Calculated properties

Ca₄N₈ScTa₃ (space group R3̄m, #166)
functional: DFT (r2SCAN)
intraband plasma frequency: 4.25 eV
rms Fermi velocity ⟨v_F²⟩^(1/2): 6.79 ×10⁵ m/s
bulk resistivity × electron mean free path: 18.8 ×10⁻¹⁶ Ω m²
ħω_p,min: 3.84 eV
plasma frequency along the direction where it is highest: 4.45 eV
figure of merit ρλ along the optimal transport axis: 17.8 ×10⁻¹⁶ Ω m²

AuFe₄ (space group I4/m, #87)
functional: DFT (r2SCAN)
Fe-site V_zz: 4.07 ×10²¹ V/m²
asymmetry parameter of the electric field gradient at Fe: 0.03

MnO₈P₂Sr (space group C2/m, #12)
functional: r²SCAN+U shifted to the HSE06 gap
n(589 nm) at 34° from the a axis: 1.92
principal refractive index at 589 nm (7° from b): 1.98
n at 589 nm along the indicatrix axis 31° from the crystallographic c axis: 1.99

BaCaCdP₂ (space group Cmc2₁, #36)
functional: r²SCAN+rVV10 shifted to the HSE06 gap
refractive index extrapolated to infinite wavelength: 2.92
electronic part of the relative permittivity (ε_el): 8.55
RI at 589 nm: 3.51
double refraction at long wavelengths: 0.117
birefringence value (Δn) at λ = 589 nm: 0.397
direct absorption edge (α = 1 μm⁻¹): 1.78 eV

LaZn₇ (space group Immm, #71)
functional: DFT (r2SCAN)
D_calc: 7.06 g/cm³

CdSe₄SiTl₂ (space group I4̄2m, #121)
functional: r²SCAN+rVV10
cell volume per atom: 26.6 Å³ per atom

AgBa₂O₆Te (space group Fm3̄m, #225)
functional: DFT (r2SCAN)
mean ε2 over 800–2500 nm (interband only, no Drude term): 2.7

FePdSc₂ (space group P4/mmm, #123)
functional: DFT (r2SCAN)
Bader volume averaged over Sc sites: 11.1 Å^3
Bader volume averaged over Fe sites: 21.6 Å^3
Bader volume averaged over Pd sites: 24.4 Å^3

Zr5Mn4Ni (space group P4/mmm)
functional: DFT (r2SCAN)
net spin moment: 0.06 Bohr magnetons per atom

Pd₄TaV (space group Pmmm, #47)
functional: DFT (r2SCAN)
size of the V NMR quadrupolar coupling C_Q: 2.76 MHz
highest ν_NQR(V): 0.558 MHz

Au₃Cu₂Pd₂ (space group C2/m, #12)
functional: DFT (r2SCAN)
Pd-site V_zz: 1.17 ×10²¹ V/m²
asymmetry parameter of the electric field gradient at Pd: 0.30
size of the Pd NMR quadrupolar coupling C_Q: 18.7 MHz
highest ν_NQR(Pd): 5.52 MHz
Cu-site V_zz: -1.04 ×10²¹ V/m²
asymmetry parameter of the electric field gradient at Cu: 0.40

KO₅TiU (space group C2/c, #15)
functional: r²SCAN+U
magnitude of the U spin magnetic moment with spin-orbit coupling: 0.83 Bohr magnetons

Ba₂Rh (space group C2/m, #12)
functional: r²SCAN+rVV10
ρ × λ (worst axis): 49.1 ×10⁻¹⁶ Ω m²
current spin polarisation P: -12 %

Fe4CoSiB2 (space group I4/mcm)
functional: DFT (r2SCAN)
Bader volume averaged over Fe sites: 10.0 Å^3
Bader volume averaged over Co sites: 9.4 Å^3
Bader volume averaged over Si sites: 12.2 Å^3
Bader volume averaged over B sites: 7.9 Å^3

Mg₂Pd₄Sc₃ (space group P3̄m1, #164)
functional: DFT (r2SCAN)
ħω_p (intraband, unscreened): 3.64 eV
smallest principal Drude plasma energy ħω_p: 3.20 eV
lowest bulk plasmon energy: 11.37 eV
plasmonic quality factor −ε_1/ε_2 at 633 nm: 0.51
percentage of solar radiation absorbed by an opaque slab: 37 %
fraction of daylight transmitted by a 10-nm-thick film: 42 %

Zr2Se3 (space group P-31c)
functional: DFT (r2SCAN)
4d-projected electron count per Zr site in the occupied bands: 2.9
4p-projected electron count per Se site in the occupied bands: 4.5
mean energy of the filled selenium 4p states measured from the Fermi level: -4.08 eV

RbPb2UBr8 (space group P2/m)
functional: r²SCAN+U shifted to the HSE06 gap
n(589 nm) at 44° from the a axis: 1.98
refractive index for 589 nm light polarised parallel to the b-axis: 2.05
n at 589 nm along the indicatrix axis 44° from the crystallographic c axis: 2.21

BGd₂Re₂Si₂ (space group C2/m, #12)
functional: DFT (r2SCAN)
cell volume per atom: 17.7 Å³ per atom

KIn2GaBr4 (space group P2/m)
functional: r²SCAN+rVV10
size of the Ga NMR quadrupolar coupling C_Q: 0.728 MHz
highest ν_NQR(Ga): 0.375 MHz

RbRh(PO4)2 (space group C2/m)
functional: DFT (r2SCAN)
ΔE_f: -1.86 eV/atom

C22H24CuN6O10 (space group P-1)
functional: hybrid DFT (HSE06)
calculated E_gap: 4.10 eV

MgSe₂Sr (space group R3̄m, #166)
functional: r²SCAN+rVV10
bandgap pressure coefficient α_P: -48.7 meV/GPa
calculated band gap volume deformation potential: 2.71 eV
calculated direct band gap deformation potential ∂E_g,dir/∂ln V: -4.96 eV
bulk modulus B: 55.6 GPa

Ba3SrPt (space group C2/m)
functional: r²SCAN+rVV10
ΔE_f: -0.43 eV/atom

In₁₂Mn (space group Im3̄, #204)
functional: DFT (r2SCAN)
Fermi-level DOS projected onto Mn 3d orbitals (per eV per Mn atom): 0.56
Fermi-level DOS projected onto In 5s orbitals (per eV per In atom): 0.092
Fermi-level DOS projected onto In 5p orbitals (per eV per In atom): 0.26